Relaxed structures from a DFT study of N on O's site near the interface of amorphous HfO2 on amorphous SiO2

They can include metastable forms and reference structures, such as a clean host or a free molecule. Learned potentials proposed many of the starting structures, and made any amorphous part.

A periodic cell (Hf40NO149Si35, charge +1), relaxed in HSE06:
225
Lattice="11 0 0 0 11 0 0 0 24.3671" pbc="T T T"
O 7.015 3.608 0.12
Hf 7.999 7.341 0.095
Si 8.009 2.312 0.179
Hf 3.205 10.722 0.308
O 0.715 8.597 0.439
O 1.099 3.25 0.546
O 7.072 1.166 0.942
Hf 4.294 7.582 0.922
O 9.317 2.767 1.06
Hf 10.584 4.683 1.096
O 6.21 8.046 1.244
Hf 10.76 10.196 1.198
O 1.467 0.248 1.334
O 8.696 5.747 1.329
O 8.998 8.657 1.429
Hf 7.293 10.031 1.535
O 3.916 0.816 1.916
O 9.15 0.131 2.028
O 3.324 9.24 1.968
Hf 2.228 2.158 2.07
O 0.539 5.997 2.29
O 4.298 3.263 2.357
O 3.399 6.704 2.492
Hf 5.698 1.855 2.628
O 5.792 10.712 2.917
O 7.42 2.906 2.953
Hf 7.829 4.901 3.017
O 0.217 9.097 2.967
O 0.336 1.845 3.104
Hf 9.302 1.893 3.104
O 1.967 3.917 3.101
O 9.812 4.151 3.186
Hf 1.678 7.67 3.304
O 7.599 9.197 3.385
Hf 3.816 4.899 3.462
O 5.905 5.443 3.452
Hf 9.374 8.282 3.499
Hf 3.682 10.465 3.578
O 2.562 1.083 3.969
O 8.246 6.636 4.078
Hf 0.396 5.029 4.249
O 8.226 0.578 4.39
O 10.905 7.106 4.51
O 5.412 1.593 4.596
O 2.194 6.039 4.636
O 2.763 8.775 4.619
Hf 6.648 10.197 4.864
Hf 1.078 1.887 5.101
O 9.964 2.27 5.185
O 3.991 3.915 5.249
O 7.569 4.417 5.271
O 4.638 10.208 5.323
Hf 6.554 6.275 5.364
O 9.28 8.986 5.437
O 6.133 8.265 5.483
O 1.356 3.823 5.609
O 4.522 6.372 5.641
O 0.316 0.122 5.832
O 10.153 5.246 5.958
Hf 9.226 0.306 6.131
Hf 4.204 8.365 6.238
Hf 4.488 2.202 6.264
Hf 8.976 3.638 6.425
Hf 9.856 7.244 6.386
Hf 2.846 5.181 6.491
O 2.513 1.564 6.636
O 7.324 10.665 6.712
O 7.915 6.672 6.925
O 0.52 8.15 7.087
O 8.454 1.835 7.179
O 5.995 2.865 7.48
Hf 0.827 10.129 7.481
O 4.941 0.596 7.574
O 3.317 6.921 7.658
O 0.103 3.031 7.808
O 1.215 5.578 7.771
O 3.483 3.722 7.853
O 2.717 9.555 7.924
O 9.838 10.39 7.915
O 4.999 8.72 8.15
Hf 6.88 1.039 8.233
O 8.843 4.339 8.321
O 5.719 5.757 8.309
Hf 1.906 2.297 8.487
Hf 1.634 7.369 8.688
O 0.9 0.572 8.916
Hf 7.739 6.061 8.894
O 9.743 6.747 8.868
Hf 10.81 4.601 8.986
Hf 4.22 10.528 9.046
Hf 5.226 3.895 9.164
Hf 4.824 7.24 9.435
O 3.438 1.426 9.514
O 6.264 10.492 9.526
O 0.473 8.948 9.62
O 8.524 1.171 9.674
O 6.862 7.582 9.848
Hf 10.136 10.94 9.915
O 6.096 2.169 9.987
O 1.362 3.51 10.074
O 6.998 4.571 10.123
O 0.754 6.137 10.201
O 2.934 7.426 10.275
O 3.895 5.209 10.51
Hf 8.038 2.91 10.654
Hf 10.346 7.627 10.708
O 9.109 9.309 10.706
O 9.883 3.785 10.753
N 4.147 3.898 10.985
Hf 7.081 9.377 10.954
O 5.021 8.561 11.184
O 4.023 10.808 11.241
O 10.713 1.064 11.405
Hf 4.179 1.972 11.425
O 8.827 6.557 11.538
Hf 0.414 2.848 11.736
Hf 2.262 5.951 11.73
Si 4.206 9.536 12.223
O 7.269 10.892 12.18
O 2.349 1.921 12.401
O 0.681 7.318 12.354
O 7.86 2.444 12.492
O 1.046 4.579 12.822
O 5.425 1.648 12.922
O 7.207 8.132 12.853
O 2.795 9.155 12.895
Si 8.348 6.942 13.02
Si 6.965 1.211 13.072
O 3.436 6.34 13.255
O 5.232 9.714 13.478
O 9.573 7.685 13.768
Si 1.786 1.588 13.913
O 0.465 2.549 13.896
O 7.726 5.781 13.919
Si 0.152 7.344 13.926
O 1.379 0.046 14.034
Si 6.282 8.684 14.141
Si 2.041 9.601 14.274
O 9.623 4.13 14.375
Si 0.268 4.323 14.443
O 7.428 0.943 14.595
Si 4.344 6.231 14.577
O 5.512 7.374 14.634
O 0.872 8.575 14.644
O 4.961 4.73 14.684
O 0.405 5.981 14.686
O 2.87 1.984 15
Si 8.367 4.846 15.096
O 7.313 9.389 15.158
O 3.095 9.626 15.473
O 7.186 3.915 15.713
Si 7.858 10.857 15.683
O 0.723 3.94 15.975
Si 5.586 3.966 15.986
O 3.526 6.468 15.958
O 9.433 10.991 16.07
O 5.017 2.475 16.265
O 8.901 5.775 16.307
Si 3.494 1.991 16.497
O 0.479 1.437 16.89
Si 3.474 9.992 16.991
O 7.171 0.153 17.102
O 3.291 0.571 17.211
Si 1.002 2.965 17.22
O 5.04 9.771 17.183
O 5.058 4.794 17.291
Si 10.132 0.665 17.384
O 2.611 2.99 17.408
Si 4.226 6.185 17.395
O 5.363 7.269 17.726
Si 8.97 5.788 17.916
O 2.659 9.067 18.017
Si 6.257 10.283 18.078
O 9.255 1.797 18.16
O 10.285 6.577 18.408
O 8.861 4.305 18.511
O 3.104 6.431 18.532
O 10.392 10.534 18.517
O 0.29 3.383 18.617
O 7.717 6.513 18.552
O 7.005 8.986 18.68
Si 6.502 7.465 18.836
Si 9.743 3.081 19.022
Si 2.665 7.89 19.13
O 5.902 0.206 19.348
O 1.196 7.759 19.708
Si 10.68 7.271 19.808
Si 9.86 10.2 20.016
O 9.808 8.595 20.157
O 5.956 7.098 20.31
O 3.667 8.346 20.333
O 8.393 10.804 20.309
Si 6.93 0.431 20.573
O 9.531 2.871 20.625
O 7.07 2.013 20.806
O 10.465 6.191 21.01
O 10.883 10.874 21.089
Si 4.704 7.493 21.244
Si 8.237 2.792 21.598
O 3.89 6.206 21.778
O 6.269 10.774 21.881
O 7.692 4.252 22.013
O 1.012 7.503 22.504
O 5.335 8.377 22.464
Si 0.389 0.284 22.556
O 0.959 1.817 22.572
Si 10.638 6.579 22.576
O 2.542 4.06 22.817
O 5.132 4.144 22.776
Si 3.82 5.078 22.947
O 1.692 10.249 22.927
O 8.486 2.002 23.018
Si 6.059 9.711 23.042
O 9.376 7.42 23.093
Si 6.629 4.553 23.203
Si 1.882 2.761 23.528
Si 1.567 8.636 23.466
O 10.793 5.357 23.633
O 6.723 6.084 23.625
O 10.374 10.949 23.737
O 7.443 9.364 23.831
O 3.124 8.594 23.907
O 2.981 1.772 24.21
O 5.147 10.332 24.237
O 3.876 5.879 24.348

A periodic cell (Hf40NO149Si35, charge +1), relaxed in HSE06:
225
Lattice="11 0 0 0 11 0 0 0 24.3671" pbc="T T T"
O 7.032 3.592 0.147
Hf 8.037 7.317 0.098
Si 8.036 2.3 0.185
Hf 3.221 10.717 0.287
O 0.71 8.584 0.402
O 1.133 3.221 0.529
O 7.099 1.145 0.931
Hf 4.331 7.594 0.894
O 9.352 2.755 1.05
Hf 10.638 4.671 1.089
O 6.253 8.035 1.247
Hf 10.785 10.186 1.174
O 1.497 0.237 1.306
O 8.754 5.717 1.304
O 9.04 8.638 1.417
Hf 7.326 10.011 1.52
O 3.942 0.803 1.897
O 9.184 0.122 2.013
O 3.335 9.224 1.968
Hf 2.259 2.148 2.061
O 4.332 3.247 2.319
O 0.58 6.007 2.283
O 3.462 6.702 2.475
Hf 5.735 1.842 2.595
O 7.47 2.868 2.946
O 0.268 9.09 2.944
O 5.83 10.69 2.892
Hf 7.887 4.861 2.99
O 0.389 1.815 3.096
Hf 9.354 1.868 3.101
O 2.003 3.92 3.065
O 9.877 4.129 3.175
Hf 1.737 7.671 3.278
Hf 3.867 4.881 3.43
O 5.965 5.402 3.425
O 7.67 9.204 3.373
Hf 9.432 8.269 3.487
Hf 3.733 10.463 3.562
O 2.611 1.076 3.969
O 8.306 6.618 4.024
Hf 0.451 5.031 4.239
O 8.292 0.557 4.394
O 10.973 7.115 4.518
O 5.441 1.561 4.554
O 2.257 6.033 4.617
O 2.822 8.764 4.611
Hf 6.702 10.202 4.837
Hf 1.118 1.854 5.109
O 10.029 2.231 5.174
O 4.015 3.895 5.2
O 7.674 4.406 5.234
Hf 6.645 6.243 5.325
O 4.693 10.199 5.31
O 6.197 8.237 5.385
O 9.342 8.97 5.436
O 1.407 3.807 5.591
O 4.617 6.317 5.64
O 0.381 0.087 5.886
O 10.223 5.256 5.956
Hf 9.29 0.259 6.136
Hf 4.301 8.321 6.147
Hf 4.506 2.178 6.227
Hf 9.066 3.615 6.422
Hf 9.928 7.248 6.396
Hf 2.893 5.177 6.472
O 2.523 1.509 6.652
O 7.368 10.636 6.694
O 7.961 6.673 6.912
O 8.525 1.807 7.163
O 0.585 8.132 7.155
O 6.058 2.841 7.35
O 4.933 0.619 7.599
O 3.335 6.986 7.6
Hf 0.878 10.116 7.577
O 0.112 3.064 7.768
O 3.523 3.689 7.762
O 1.289 5.571 7.835
O 9.892 10.336 7.941
O 5.028 8.804 8.024
Hf 6.91 1.037 8.18
O 8.879 4.361 8.281
O 5.717 5.767 8.32
O 2.672 9.522 8.333
Hf 1.91 2.318 8.468
Hf 1.69 7.344 8.777
Hf 7.76 6.068 8.895
O 9.747 6.741 8.904
O 0.886 0.617 8.965
Hf 10.824 4.608 9.002
Hf 5.286 3.845 9.099
Hf 4.254 10.595 9.144
Hf 4.864 7.323 9.301
O 3.463 1.54 9.549
O 6.305 10.511 9.51
O 8.551 1.146 9.636
O 0.484 8.906 9.714
O 6.838 7.609 9.85
O 6.18 2.175 9.897
Hf 10.132 10.942 9.949
O 1.314 3.452 10.076
O 7.083 4.567 10.076
O 0.73 6.138 10.28
O 3.101 6.931 10.289
Hf 8.057 2.89 10.617
O 9.871 3.82 10.742
N 4.236 4.164 10.684
Hf 10.311 7.613 10.747
O 9.076 9.326 10.739
O 4.839 8.764 11
Hf 7.062 9.416 10.962
O 3.986 0.001 11.305
O 10.598 1.089 11.457
Hf 4.011 2.159 11.49
O 8.761 6.59 11.582
O 3.339 4.209 11.748
Hf 0.353 2.854 11.768
Hf 2.157 5.92 11.91
Si 4.108 9.659 12.186
O 7.157 10.948 12.178
O 2.199 1.866 12.444
O 0.559 7.307 12.44
O 7.843 2.481 12.469
O 7.095 8.15 12.844
O 2.691 9.259 12.848
O 5.37 1.827 12.857
O 0.865 4.575 12.923
Si 6.891 1.297 13.039
Si 8.258 6.975 13.051
O 3.276 6.527 13.41
O 5.142 9.729 13.434
O 9.453 7.736 13.838
O 0.322 2.526 13.943
O 7.634 5.812 13.945
Si 1.632 1.564 13.965
Si 0.024 7.354 14.006
O 1.242 0.023 14.119
Si 6.191 8.729 14.137
Si 1.964 9.597 14.284
O 9.487 4.117 14.49
Si 0.124 4.321 14.51
O 7.309 1.022 14.575
O 4.832 4.812 14.737
Si 4.24 6.329 14.675
O 5.441 7.438 14.691
O 0.822 8.556 14.69
O 0.236 5.988 14.772
O 2.758 1.972 15.007
O 7.222 9.467 15.123
Si 8.242 4.893 15.152
O 3.053 9.605 15.461
O 7.06 3.959 15.745
Si 7.754 10.934 15.657
O 0.648 3.935 16.016
Si 5.464 3.997 16.007
O 9.328 0.035 16.055
O 3.479 6.551 16.087
O 4.921 2.49 16.222
O 8.742 5.854 16.356
Si 3.416 1.979 16.487
O 0.409 1.421 16.896
Si 3.439 9.969 16.983
O 7.048 0.228 17.068
O 3.267 0.549 17.192
Si 0.939 2.944 17.244
O 4.999 9.72 17.192
Si 10.052 0.66 17.378
O 2.545 2.958 17.427
O 4.947 4.761 17.352
Si 4.221 6.202 17.486
O 5.443 7.21 17.74
Si 8.941 5.804 17.954
O 2.638 9.074 18.047
Si 6.22 10.287 18.054
O 9.186 1.786 18.172
O 10.299 6.554 18.397
O 8.831 4.296 18.477
O 10.311 10.511 18.493
O 0.242 3.349 18.649
O 7.048 9.009 18.593
O 3.153 6.478 18.661
O 7.774 6.535 18.741
Si 6.542 7.502 18.864
Si 9.687 3.07 19.025
Si 2.648 7.935 19.199
O 5.866 0.162 19.36
O 1.164 7.789 19.72
Si 10.661 7.261 19.803
Si 9.821 10.181 20.009
O 9.771 8.575 20.152
O 5.943 7.237 20.334
O 8.359 10.783 20.332
O 3.612 8.405 20.43
Si 6.89 0.397 20.587
O 9.475 2.864 20.622
O 7.021 1.98 20.833
O 10.473 6.172 20.999
O 10.862 10.863 21.063
Si 4.681 7.524 21.282
Si 8.194 2.77 21.606
O 3.914 6.186 21.756
O 6.223 10.724 21.886
O 7.66 4.232 22.024
Si 0.389 0.274 22.526
O 0.97 1.804 22.543
O 1.041 7.478 22.485
Si 10.667 6.555 22.566
O 5.321 8.334 22.551
O 2.547 4.051 22.797
O 5.127 4.129 22.819
Si 3.819 5.074 22.941
O 1.69 10.236 22.886
O 8.48 1.986 23.017
O 9.401 7.388 23.085
Si 6.072 9.68 23.072
Si 6.625 4.539 23.236
Si 1.573 8.631 23.438
Si 1.902 2.739 23.5
O 10.838 5.334 23.62
O 6.73 6.067 23.659
O 10.385 10.947 23.719
O 7.48 9.344 23.817
O 3.125 8.611 23.901
O 3.012 1.748 24.163
O 3.859 5.898 24.328
O 5.185 10.294 24.288

A periodic cell (Hf40NO149Si35, net moment 1 μB), relaxed in HSE06:
225
Lattice="11 0 0 0 11 0 0 0 24.3671" pbc="T T T"
O 7.03 3.634 0.079
Hf 8.018 7.347 0.138
Si 8.032 2.345 0.17
Hf 3.255 10.717 0.272
O 0.792 8.608 0.478
O 1.16 3.277 0.567
O 7.089 1.198 0.898
Hf 4.324 7.571 0.933
O 9.338 2.803 1.055
Hf 10.589 4.669 1.137
Hf 10.794 10.2 1.242
O 1.53 0.229 1.34
O 8.712 5.741 1.341
O 6.24 8.027 1.251
O 9.043 8.667 1.442
Hf 7.349 10.086 1.525
O 3.95 0.842 1.878
O 3.433 9.261 1.884
O 9.155 0.163 1.989
Hf 2.239 2.135 2.075
O 0.57 5.954 2.34
O 4.21 3.298 2.392
O 3.394 6.69 2.485
Hf 5.685 1.905 2.614
O 7.422 2.923 2.911
O 5.866 10.791 2.885
Hf 7.82 4.907 3.032
O 0.222 9.079 2.983
O 0.308 1.753 3.051
Hf 9.325 1.92 3.109
O 9.813 4.164 3.207
O 1.854 3.738 3.347
Hf 1.662 7.627 3.296
O 7.662 9.257 3.374
O 5.88 5.422 3.451
Hf 9.386 8.275 3.541
Hf 3.702 10.474 3.517
Hf 3.829 4.93 3.565
O 2.601 1.088 3.957
O 8.231 6.649 4.04
Hf 0.362 5.048 4.35
O 8.293 0.623 4.388
O 2.766 8.817 4.487
O 5.441 1.699 4.573
O 2.194 6.039 4.642
O 10.919 7.112 4.571
Hf 6.696 10.223 4.852
Hf 1.157 2.048 5.03
O 10.01 2.409 5.213
O 4.704 10.254 5.198
O 3.939 3.942 5.32
O 7.572 4.44 5.252
Hf 6.558 6.331 5.368
O 6.17 8.288 5.357
O 9.325 8.962 5.473
O 4.546 6.361 5.62
O 0.339 0.238 5.685
O 1.3 3.936 5.793
Hf 9.271 0.411 6.136
O 10.133 5.3 6.058
Hf 4.179 8.438 6.159
Hf 4.515 2.22 6.264
Hf 8.928 3.696 6.472
Hf 9.901 7.29 6.506
O 2.504 1.713 6.628
Hf 2.82 5.244 6.596
O 7.387 10.678 6.702
O 7.901 6.663 6.957
O 8.43 1.878 7.184
O 0.59 8.124 7.225
O 2.917 9.858 7.205
Hf 0.971 10.135 7.202
O 4.971 0.634 7.49
O 6.01 2.908 7.502
O 3.209 7.09 7.517
O 9.949 10.394 7.79
O 3.479 3.77 7.949
O 5.133 8.8 7.905
O 1.27 5.567 7.977
O 0.113 3.013 8.068
Hf 6.841 0.992 8.238
O 8.825 4.306 8.408
O 5.643 5.766 8.398
Hf 1.923 2.306 8.53
O 1.12 0.419 8.741
Hf 7.697 6.05 8.922
O 9.724 6.662 8.947
Hf 4.056 10.466 8.908
Hf 1.741 7.398 8.952
Hf 10.816 4.665 9.134
Hf 5.231 3.886 9.171
Hf 4.82 7.462 9.351
O 3.501 1.443 9.538
O 8.513 1.071 9.645
O 3.15 8.766 9.572
O 6.102 10.492 9.569
O 0.433 8.915 9.725
O 6.894 7.645 9.787
Hf 10.22 10.769 9.766
O 6.101 2.179 10.014
O 3.277 6.314 10.089
O 6.971 4.556 10.172
O 1.468 3.595 10.31
O 0.77 6.168 10.446
Hf 8.073 2.859 10.573
O 9.045 9.309 10.651
O 9.893 3.745 10.827
Hf 10.296 7.627 10.832
N 3.988 3.835 10.975
Hf 7.039 9.391 10.958
O 10.885 0.971 11.133
O 5.068 8.418 11.28
O 3.918 10.701 11.32
Hf 4.19 1.754 11.482
Hf 2.461 5.223 11.537
O 8.798 6.591 11.734
Hf 0.311 2.692 11.871
Si 4.147 9.385 12.218
O 7.275 10.88 12.197
O 2.373 1.929 12.4
O 7.978 2.392 12.44
O 0.319 7.671 12.509
O 5.508 1.7 12.918
O 7.178 8.18 12.919
O 0.954 4.423 13.021
O 2.844 8.785 12.964
Si 7.045 1.213 13.061
O 3.432 5.955 13.115
Si 8.279 6.978 13.192
O 5.154 9.743 13.471
O 0.298 2.033 13.786
Si 1.787 1.462 13.875
O 7.62 5.767 14.02
O 1.799 10.887 13.987
Si 10.982 7.532 14.068
Si 6.153 8.672 14.136
O 9.37 7.692 14.155
Si 2.17 9.384 14.327
O 9.612 4.191 14.411
Si 0.208 4.57 14.503
Si 4.309 6.066 14.454
O 5.365 7.318 14.469
O 7.465 0.929 14.592
O 5.024 4.619 14.661
O 0.38 6.151 14.772
O 0.823 8.67 14.825
O 2.781 2.091 14.954
Si 8.312 4.824 15.15
O 7.101 9.375 15.24
O 3.221 9.326 15.543
Si 7.713 10.829 15.722
O 7.193 3.814 15.761
O 0.72 3.89 15.877
O 3.524 6.324 15.865
Si 5.583 3.876 15.993
O 9.268 10.876 16.2
O 4.964 2.401 16.26
Si 3.421 1.959 16.426
O 8.848 5.723 16.382
O 0.359 1.41 16.827
O 3.174 0.492 17.016
Si 3.372 9.907 17.033
O 6.907 0.212 17.058
Si 0.938 2.917 17.142
O 5.042 4.721 17.282
Si 4.295 6.166 17.287
Si 10.064 0.614 17.411
O 2.537 2.903 17.398
O 5.533 7.183 17.492
O 4.857 9.69 17.544
Si 8.949 5.736 17.983
O 2.428 9.089 18.048
Si 6.19 10.294 18.149
O 9.198 1.738 18.215
O 0.22 3.384 18.519
O 3.238 6.524 18.453
O 10.308 6.46 18.453
O 8.772 4.252 18.563
O 7.045 8.998 18.598
O 10.438 10.525 18.55
O 7.781 6.544 18.672
Si 6.518 7.477 18.733
Si 9.712 3.048 19.022
Si 2.643 7.889 19.118
O 5.95 0.199 19.449
Si 10.697 7.179 19.844
O 1.24 7.545 19.753
Si 9.92 10.162 20.045
O 5.846 7.137 20.157
O 9.892 8.555 20.156
O 3.611 8.411 20.323
O 8.447 10.748 20.346
Si 7.02 0.445 20.623
O 9.619 2.879 20.639
O 7.181 2.032 20.782
O 10.441 6.145 21.072
O 10.933 10.849 21.118
Si 4.683 7.549 21.186
Si 8.316 2.825 21.604
O 3.898 6.257 21.759
O 7.747 4.281 21.992
O 6.37 10.868 21.965
O 5.401 8.437 22.351
O 1.009 7.51 22.526
Si 0.427 0.282 22.585
O 0.973 1.826 22.597
Si 10.642 6.58 22.623
O 5.171 4.19 22.705
O 2.575 4.071 22.798
Si 3.848 5.107 22.914
O 1.735 10.248 22.943
O 8.554 2.039 23.02
Si 6.113 9.725 23.035
O 9.395 7.438 23.128
Si 6.663 4.589 23.165
Si 1.92 2.778 23.531
Si 1.609 8.627 23.481
O 6.756 6.116 23.594
O 10.812 5.364 23.68
O 7.478 9.356 23.84
O 10.418 10.933 23.764
O 3.18 8.564 23.86
O 3.017 1.774 24.18
O 5.186 10.325 24.221
O 3.911 5.877 24.325

A periodic cell (Hf40NO149Si35, net moment 1 μB), relaxed in HSE06:
225
Lattice="11 0 0 0 11 0 0 0 24.3671" pbc="T T T"
O 7.026 3.697 0.061
Si 7.984 2.386 0.181
Hf 8.038 7.366 0.151
Hf 3.327 10.78 0.218
O 1.198 3.279 0.555
O 0.806 8.762 0.567
O 7.02 1.277 0.928
Hf 4.333 7.615 0.891
O 9.297 2.82 1.07
Hf 10.591 4.631 1.147
O 6.245 8.028 1.207
O 1.657 0.279 1.277
O 9.026 8.723 1.406
Hf 10.832 10.425 1.384
O 8.722 5.841 1.497
Hf 7.266 10.1 1.479
O 3.993 0.919 1.864
O 3.481 9.31 1.855
O 9.011 0.157 1.971
Hf 2.235 2.12 2.062
O 0.653 5.875 2.287
O 4.163 3.403 2.52
O 3.444 6.725 2.465
Hf 5.652 1.976 2.689
O 0.156 1.394 2.899
O 5.841 10.818 2.923
O 7.377 3.029 2.971
O 0.198 9.136 2.992
Hf 9.238 1.892 3.097
O 9.82 4.13 3.22
Hf 7.909 4.979 3.22
Hf 1.627 7.636 3.219
O 7.539 9.154 3.301
O 1.505 3.463 3.402
Hf 9.333 8.299 3.414
Hf 3.728 10.478 3.486
O 5.99 5.522 3.629
Hf 4.02 5.111 3.673
O 2.544 1.029 3.91
Hf 0.392 4.993 4.321
O 8.349 6.684 4.331
O 8.186 0.605 4.358
O 10.921 7.111 4.402
O 2.759 8.778 4.438
O 5.349 1.707 4.617
O 2.198 5.99 4.58
Hf 6.674 10.12 4.844
Hf 1.122 1.983 4.988
O 10.001 2.336 5.165
O 4.684 10.191 5.202
O 3.889 3.906 5.316
O 9.285 9.098 5.313
O 7.658 4.443 5.434
O 6.151 8.194 5.447
O 4.491 6.307 5.561
O 0.288 0.179 5.691
Hf 6.556 6.249 5.687
O 1.281 3.887 5.81
O 10.188 5.306 6.018
Hf 9.204 0.356 6.077
Hf 4.122 8.389 6.119
Hf 9.839 7.309 6.216
Hf 4.453 2.213 6.326
O 2.432 1.66 6.611
Hf 9.094 3.632 6.571
Hf 2.759 5.169 6.575
O 7.308 10.668 6.687
O 8.382 1.85 7.149
O 8.06 6.796 7.059
O 0.465 8.058 7.128
Hf 0.828 10.098 7.24
O 2.777 9.729 7.325
O 3.154 7.037 7.428
O 4.894 0.577 7.522
O 5.923 2.893 7.572
O 9.813 10.34 7.764
O 3.436 3.704 7.927
O 5.077 8.763 7.88
O 0.031 3.064 8.02
O 1.265 5.525 8.016
O 5.837 5.787 8.07
Hf 6.772 0.992 8.226
Hf 1.851 2.264 8.503
O 8.815 4.263 8.483
O 0.907 0.476 8.702
Hf 1.681 7.426 8.781
Hf 7.793 6.048 8.95
Hf 4.025 10.348 8.925
Hf 5.132 4.008 9.207
Hf 10.842 4.652 9.233
O 9.79 6.513 9.243
Hf 4.902 7.38 9.321
O 3.353 1.29 9.508
O 8.444 1.128 9.635
O 3.188 8.51 9.64
O 0.426 8.952 9.583
O 6.09 10.459 9.588
Hf 10.101 10.817 9.737
O 6.935 7.615 9.796
O 3.77 5.846 9.928
O 6.002 2.218 10.03
O 6.879 4.635 10.184
O 1.437 3.563 10.279
O 1.042 6.291 10.47
Hf 8.003 2.921 10.559
O 9.059 9.284 10.646
O 9.879 3.704 10.879
Hf 10.402 7.686 10.883
N 3.926 3.642 11.031
Hf 7.049 9.359 10.985
O 10.815 0.919 11.156
O 3.884 10.552 11.249
O 5.12 8.317 11.288
Hf 4.21 1.617 11.414
Hf 2.571 5.17 11.489
Hf 0.321 2.625 11.879
O 8.958 6.641 11.867
Si 4.174 9.285 12.2
O 7.347 10.883 12.169
O 2.362 1.79 12.346
O 7.881 2.433 12.418
O 0.359 7.851 12.575
O 5.468 1.575 12.906
Si 7.034 1.194 13.041
O 1.04 4.367 12.975
O 3.516 5.95 13.037
O 7.261 8.202 12.967
O 2.908 8.716 13.019
Si 8.388 7.038 13.298
O 5.211 9.729 13.401
O 0.33 1.982 13.785
Si 1.821 1.403 13.853
O 1.828 10.831 14.035
O 7.709 5.834 14.122
Si 0.051 7.575 14.123
Si 6.184 8.681 14.142
O 9.65 4.154 14.304
O 9.448 7.771 14.285
Si 0.249 4.541 14.434
Si 4.353 6.064 14.405
O 5.393 7.324 14.448
Si 2.262 9.346 14.38
O 7.482 0.931 14.571
O 5.08 4.628 14.622
O 0.421 6.122 14.671
O 2.812 2.093 14.903
O 0.962 8.601 14.956
Si 8.401 4.777 15.146
O 7.079 9.402 15.275
O 3.363 9.348 15.555
Si 7.697 10.862 15.737
O 7.232 3.818 15.756
O 0.722 3.882 15.83
O 3.514 6.312 15.785
Si 5.617 3.908 15.976
O 4.964 2.45 16.257
O 9.241 10.905 16.251
Si 3.42 1.992 16.391
O 9.081 5.534 16.398
O 0.341 1.434 16.851
O 6.863 0.275 17.047
O 3.146 0.528 16.981
Si 3.379 9.95 17.049
Si 0.925 2.945 17.123
O 5.08 4.796 17.238
Si 4.254 6.201 17.23
O 2.528 2.936 17.359
Si 10.043 0.655 17.452
O 5.412 7.302 17.465
O 4.817 9.784 17.674
Si 8.979 5.735 17.986
O 2.392 9.099 17.996
O 9.184 1.803 18.235
Si 6.192 10.367 18.178
O 3.157 6.515 18.376
O 7.709 6.581 18.368
O 0.203 3.448 18.489
O 10.277 6.526 18.509
Si 6.492 7.533 18.641
O 7.048 9.05 18.565
O 10.418 10.584 18.608
O 8.761 4.326 18.726
Si 9.721 3.094 19.062
Si 2.631 7.901 19.066
O 5.976 0.27 19.477
O 1.252 7.601 19.779
Si 10.71 7.227 19.89
O 5.914 7.153 20.104
Si 9.911 10.203 20.103
O 3.663 8.413 20.218
O 9.899 8.595 20.213
O 8.43 10.765 20.401
Si 7.025 0.505 20.663
O 9.671 2.873 20.677
O 7.208 2.089 20.795
O 10.493 6.178 21.11
Si 4.724 7.572 21.111
O 10.9 10.893 21.188
Si 8.352 2.858 21.627
O 3.929 6.291 21.693
O 7.799 4.325 21.992
O 6.343 10.945 22.001
O 5.401 8.489 22.282
Si 0.432 0.349 22.635
O 1 1.883 22.582
O 1.019 7.538 22.637
O 5.197 4.241 22.654
Si 10.659 6.601 22.667
O 2.593 4.127 22.772
Si 3.874 5.156 22.863
O 8.536 2.061 23.043
Si 6.144 9.733 23.01
O 1.735 10.305 22.952
Si 6.684 4.637 23.136
O 9.409 7.461 23.142
Si 1.969 2.819 23.504
O 6.782 6.162 23.562
Si 1.588 8.709 23.552
O 10.773 5.36 23.707
O 7.51 9.35 23.788
O 10.464 0.063 23.862
O 3.182 8.638 23.85
O 3.095 1.818 24.103
O 3.929 5.936 24.266
O 5.278 10.294 24.274
